Computed values

Within DFT (PBEsol), Al2NbTa (Fm-3m) (on the lattice of TaNbMo2) is found to have a density of states within about 0.2 eV of the Fermi level of 1.023 states/eV per atom, a mean Fermi velocity of 4.097 10⁵ m/s, a Drude plasma energy (mean over directions) of 5.958 eV and a resistivity times mean free path, ρλ (mean over directions) of 6.996 10⁻¹⁶ Ω m².
WNb2 (P-3m1) was studied in DFT (PBEsol), where its density of states within about 0.2 eV of the Fermi level equals 0.889 states/eV per atom, its mean Fermi velocity equals 5.034 10⁵ m/s, its Drude plasma energy (mean over directions) equals 7.851 eV, its Drude plasma energy (in the basal plane) equals 7.770 eV, its Drude plasma energy (along c) equals 8.010 eV and its resistivity times mean free path, ρλ (mean over directions) equals 5.875 10⁻¹⁶ Ω m².
Within AM05, NbTiCP (P4/mmm) is found to have a density of states within about 0.2 eV of the Fermi level of 0.489 states/eV per atom and a mean Fermi velocity of 6.010 10⁵ m/s.
IrAg (P-6m2) was studied in BLYP, where its density of states within about 0.2 eV of the Fermi level equals 1.122 states/eV per atom, its mean Fermi velocity equals 3.327 10⁵ m/s, its Drude plasma energy (mean over directions) equals 6.255 eV, its Drude plasma energy (in the basal plane) equals 7.419 eV, its Drude plasma energy (along c) equals 2.704 eV and its resistivity times mean free path, ρλ (mean over directions) equals 7.729 10⁻¹⁶ Ω m².
Al2W3TiC2 (P3m1) was studied in revPBE, where its density of states within about 0.2 eV of the Fermi level equals 0.431 states/eV per atom.
Rh2LaSi2 (I4/mmm) was studied in revPBE, where its density of states within about 0.2 eV of the Fermi level equals 0.524 states/eV per atom.
Zr2TiN (P63/mmc) was studied in DFT (PBEsol), where its density of states within about 0.2 eV of the Fermi level equals 0.900 states/eV per atom, its shear modulus (Hill average) equals 69.99 GPa, its Young's modulus (Hill average) equals 180.1 GPa, its elastic constant C11 equals 256.8 GPa, its elastic constant C12 equals 112.7 GPa and its elastic constant C13 equals 69.71 GPa.
TiNbCN (I41md) was studied in DFT (LDA), where its density of states within about 0.2 eV of the Fermi level equals 0.346 states/eV per atom.
Within WC, Ni2HfSi2 (I4/mmm) is found to have a density of states within about 0.2 eV of the Fermi level of 0.525 states/eV per atom.
Within DFT (r2SCAN), AlSc2C2 (I4/mmm) is found to have a density of states within about 0.2 eV of the Fermi level of 0.510 states/eV per atom, a Drude plasma energy (mean over directions) of 4.449 eV, a Drude plasma energy (in the basal plane) of 4.536 eV, a Drude plasma energy (along c) of 4.271 eV, a resistivity times mean free path, ρλ (mean over directions) of 11.63 10⁻¹⁶ Ω m² and a resistivity times mean free path, ρλ (in the basal plane) of 12.31 10⁻¹⁶ Ω m².
NiAs-type nickel bismuthide (P6_3/mmc) was studied in DFT (PBE), where its density of states within about 0.2 eV of the Fermi level equals 0.666 states/eV per atom and its mean Fermi velocity equals 5.867 10⁵ m/s.
rhodium dioxide (P4_2/mnm) (at 1.5 GPa) was studied in DFT (PBEsol), where its density of states within about 0.2 eV of the Fermi level equals 0.596 states/eV per atom, its Drude plasma energy (mean over directions) equals 3.770 eV, its Drude plasma energy (in the basal plane) equals 3.946 eV, its Drude plasma energy (along c) equals 3.390 eV, its resistivity times mean free path, ρλ (mean over directions) equals 10.95 10⁻¹⁶ Ω m² and its resistivity times mean free path, ρλ (in the basal plane) equals 10.51 10⁻¹⁶ Ω m².
Within DFT (r2SCAN), NaCl-type cadmium selenide (remark: doubtful) is found to have a density of states within about 0.2 eV of the Fermi level of 0.063 states/eV per atom.
Within DFT (LDA), CsCl-type RuZr is found to have a density of states within about 0.2 eV of the Fermi level of 0.317 states/eV per atom, a mean Fermi velocity of 7.072 10⁵ m/s, a shear modulus (Hill average) of 84.20 GPa, a Young's modulus (Hill average) of 222.7 GPa, an elastic constant C11 of 365.8 GPa and an elastic constant C12 of 130.7 GPa.
Within DFT (PBE), CaF2-type Ga2Pt is found to have a density of states within about 0.2 eV of the Fermi level of 0.417 states/eV per atom, a mean Fermi velocity of 9.780 10⁵ m/s, a shear modulus (Hill average) of 21.64 GPa, a Young's modulus (Hill average) of 60.90 GPa, an elastic constant C11 of 130.2 GPa and an elastic constant C12 of 98.95 GPa.
ZrTe (P-6m2) was studied in DFT (r2SCAN) (remark: doubtful), where its density of states within about 0.2 eV of the Fermi level equals 0.132 states/eV per atom.
beta-LiAl (Fd-3m) (-1.5% uniaxial strain along [111]) was studied in DFT (PBE), where its density of states within about 0.2 eV of the Fermi level equals 0.173 states/eV per atom and its mean Fermi velocity equals 5.498 10⁵ m/s.
Within RPBE, Sc2MgC2 (P-3m1) is found to have a density of states within about 0.2 eV of the Fermi level of 0.055 states/eV per atom.
Within WC, NbTi2CN2 (P3m1) is found to have a density of states within about 0.2 eV of the Fermi level of 0.374 states/eV per atom.
Within DFT (r2SCAN), AlNiIrTi (P4mm) is found to have a density of states within about 0.2 eV of the Fermi level of 0.693 states/eV per atom, a mean Fermi velocity of 3.738 10⁵ m/s, a Drude plasma energy (mean over directions) of 4.841 eV, a Drude plasma energy (in the basal plane) of 4.515 eV, a Drude plasma energy (along c) of 5.434 eV and a resistivity times mean free path, ρλ (mean over directions) of 9.365 10⁻¹⁶ Ω m².
Within DFT (r2SCAN), NbTiGe (P3m1) is found to have a density of states within about 0.2 eV of the Fermi level of 0.719 states/eV per atom, a mean Fermi velocity of 3.198 10⁵ m/s, a Drude plasma energy (mean over directions) of 3.794 eV, a Drude plasma energy (in the basal plane) of 4.474 eV, a Drude plasma energy (along c) of 1.773 eV and a resistivity times mean free path, ρλ (mean over directions) of 14.83 10⁻¹⁶ Ω m².
Within revPBE, Sm-type metallic lithium (+1.12% shear strain between [11-20] and [0001]) is found to have a density of states within about 0.2 eV of the Fermi level of 0.498 states/eV per atom and a mean Fermi velocity of 7.799 10⁵ m/s.
Ru3WTi2 (P4/mmm) was studied in vdW-DF-cx, where its density of states within about 0.2 eV of the Fermi level equals 0.640 states/eV per atom.
Within DFT (PBEsol), α-calcium is found to have a density of states within about 0.2 eV of the Fermi level of 1.286 states/eV per atom, a mean Fermi velocity of 3.621 10⁵ m/s, a Drude plasma energy (mean over directions) of 4.105 eV and a resistivity times mean free path, ρλ (mean over directions) of 11.82 10⁻¹⁶ Ω m².